Calculated properties

[MACE-MPA-0 (machine-learned potential)] ordered Sr0.5Ca0.5Zr0.5Ti0.5O3 (space group P-42c, tetragonal): average volume per atom = 12.9 Å^3/atom